* an O vacancy near the interface of amorphous HfO2 on amorphous InGaZnO4, 4.0 Å into the amorphous InGaZnO4 from interface 1, at a site bonded to 3 Ga, Fermi level at the VBM of amorphous InGaZnO4, against O2 molecules: HSE06 (remark: one site in one model; includes a wider rearrangement of the stack; not converged with the cell's size; a lower structure may be missing; not checked against measurements) formation energy for a defect charge of +2 -1.86 eV
* nitrogen substituting for oxygen in amorphous indium gallium zinc oxide (In:Ga:Zn = 2:3:1), O site originally coordinated by two Ga (1.83, 1.87 Å) and one In (2.16 Å), Fermi level at the CBM, referenced to ½N2 and ½O2: r²SCAN (remark: a learned potential made the glass; not checked against measurements, and a related check on crystals missed; a single hole may be bound too weakly; one site in one model) energy of formation for charge state 0 4.81 eV
* SiCl(ads) on IrSi(011) (b < a < c setting) with outermost Si layer: r2SCAN+rVV10//rev-vdW-DF2 (remark: the same calculation in rev-vdW-DF2 missed its lab check) formation energy taking SiH4(g), HCl(g) and H2(g) as reference states -1.96 eV
* Cl_O defect in a-In-Zn-O (In/Zn = 1/1), in place of an O atom that had three In neighbors at 2.08, 2.12 and 2.15 Å, Fermi level at the bottom of the conduction band, with 1/2 Cl2 and 1/2 O2 as references: DD-PBE0 (remark: a learned potential made the glass; not checked against measurements; one site in one model; may include the glass's own relaxation; includes a lasting rearrangement of the glass) energy of formation for charge state +1 1.59 eV
* single silicon vacancy near the boundary between SiO2 and (110) Si0.75Ge0.25 epitaxially strained to Si, 4.5 Å into the Si0.75Ge0.25 from interface 2, at a site bonded to 1 Ge + 3 Si, Fermi level at the VBM of Si0.75Ge0.25, against Si: HISS (remark: one site in one model; not checked against measurements) formation energy for a defect charge of +1 4.05 eV, formation energy for a defect charge of -1 4.72 eV
* OH on the (111) surface of iridium: RPBE//rev-vdW-DF2 (remark: the same calculation in rev-vdW-DF2 missed its lab check) ΔE_form (ref. H2O(g) and H2(g)) 0.67 eV
* F on O's site in amorphous In-Ga-Zn oxide (In:Ga:Zn = 3:2:1), at an O site originally bonded to Ga at 1.82 Å, Zn at 1.88 Å, In at 2.14 Å, Fermi level at the conduction band minimum, against ½F2 and ½O2: DD-PBE0 (remark: a learned potential made the glass; not checked against measurements; one site in one model) energy of formation for charge state +1 -0.59 eV, energy of formation for charge state -1 0.44 eV
* BBr on the (321) surface of molybdenum: optB88-vdW//rev-vdW-DF2 (remark: the same calculation in rev-vdW-DF2 missed its lab check; some starts fell apart, so it may be short-lived) formation energy taking BH3(g), HBr(g) and H2(g) as reference states -2.77 eV
* N_O defect in a-In-Zn-O (In/Zn = 5/1), in place of an O atom that had three In neighbors at 2.04, 2.07 and 2.11 Å, Fermi level at the bottom of the conduction band, with 1/2 N2 and 1/2 O2 as references: DD-PBE0 (remark: a learned potential made the glass; not checked against measurements, and a related check on crystals missed; one site in one model) energy of formation for charge state +1 4.91 eV, energy of formation for charge state -1 4.57 eV
* one added water molecule (whole or as two hydroxyls) in amorphous Ga-Zn oxide (Ga:Zn = 5:1), at a site beside a void where it rests at charge 0 as two hydroxyls, with O bonded to Ga at 1.93 Å, Ga at 2.11 Å, Ga at 2.11 Å, and O bonded to Ga at 1.93 Å, Ga at 1.97 Å, Fermi level at the conduction band minimum, against water vapour: HSE06 (remark: a learned potential made the glass; not checked against measurements, and a related check on crystals missed; without dispersion; one site in one model) energy of formation for charge state 0 -0.49 eV
* an N vacancy near the interface of Si4O5N2 on Si(001), 2.1 Å into the amorphous Si4O5N2 from interface 1, at a site bonded to 3 Si, Fermi level at the VBM of Si, against N2 molecules: HISS (remark: one site in one model; includes a wider rearrangement of the stack; not converged with the cell's size; not checked against measurements) formation energy for a defect charge of -1 5.30 eV
* SiBrCl adsorbed on the Si-terminated (10-11) surface of hexagonal MoSi2: r2SCAN+rVV10//rev-vdW-DF2 (remark: the same calculation in rev-vdW-DF2 missed its lab check; some starts fell apart, so it may be short-lived) E_f (vs. HCl(g), SiH4(g), HBr(g), H2(g)) -2.70 eV